formula	space group	system	method	remark	result
tetragonal Fe3Pd5	P4/mmm	-	r2SCAN	-	density of states within about 0.2 eV of the Fermi level 0.580 states/eV per atom; spin polarisation near the Fermi level -58.67 %; largest spin moment on one atom 3.254 μB
hexagonal TiSe2	P63mc	under 1 GPa pressure	HSE06+D3(BJ)	doubtful: the average over energy may be far from the value at the Fermi level itself, and can even change the other way	density of states within about 0.2 eV of the Fermi level 0.138 states/eV per atom
orthorhombic ScHfAu4Si2	Amm2	-2.4% biaxial strain parallel to (001), zero out-of-plane strain	optB88-vdW	-	density of states within about 0.2 eV of the Fermi level 0.278 states/eV per atom
orthorhombic RuNi3Ge2Si2	Amm2	-	MS2	-	density of states within about 0.2 eV of the Fermi level 0.187 states/eV per atom